First-principles data

Crystal  Case  Theory  Remark  Segregation energy from interstitial solution in bulk ruthenium to the energetically most favourable site (negative if bound) [eV]
nitrogen impurity at the (20-21)[1-210] symmetric tilt boundary in hexagonal close-packed ruthenium  0.72 nm² per solute atom  PBEsol  the same calculation in r2SCAN missed its lab check  -1.32